Q: What does DFT-HSE06 give for As3Cu4O12Pb (space group P-1, #2)?
A: The theoretical E_g is 1.2 eV.

Task: estimate the DFT-r2SCAN result for potassium silver fluoride (KAg2F4) (space group C2/c, #15).
Answer: heat of formation -1.8 eV per atom

Q: What does r2SCAN+rVV10 give for Sb2Se2Te (space group Pnma, #62)?
A: The heat of formation is -0.1 eV per atom.

Q: What does DFT-r2SCAN give for NiAl12 intermetallic (space group Im-3, #204)?
A: The V_zz(Ni) is 0.00 ×10²¹ V/m², the V_zz(Al) is 0.40 ×10²¹ V/m², the asymmetry parameter of the electric field gradient at Al is 0.66, the magnitude of the Al quadrupole coupling constant is 1.42 MHz and the highest zero-field quadrupole resonance frequency of the Al nuclei is 0.399 MHz.

Task: estimate the DFT-r2SCAN result for La2Ta3Si4 (space group P21/c).
Answer: colour parameter L* 75, a* coordinate in CIELAB color space 0.00, b* coordinate in CIELAB colour space 2 and C* value in CIELAB color space 2

Task: estimate the r2SCAN+rVV10 result for ordered W0.75Mo0.25Se1.5S0.5 (space group P3m1, #156).
Answer: energy above hull (E_hull) 12 meV atom⁻¹, E_coh 5.18 eV per atom, volumetric mass density 8.21 g/cm3 and ΔH_f (incl. SOC) -0.696 eV per atom

Q: What does r2SCAN+rVV10 give for H3O4P (space group P2_1/c, #14)?
A: The energy above hull (E_hull) is 0.0 meV atom⁻¹, the E_coh is 4.38 eV per atom and the volumetric mass density is 2.15 g/cm3.
In experiments on it, the cohesive energy is 3243.3 kJ/mol, or 4.2018 eV per atom (298 K) and the density is 1.99 g/cm³ (monoclinic, single crystal, 298 K, X-ray lattice constants).

Q: What does DFT-r2SCAN give for Ni5B16 (space group Pmma)?
A: The bulk resistivity times mean free path along the axis where the product is largest is 37.0 ×10⁻¹⁶ Ω m².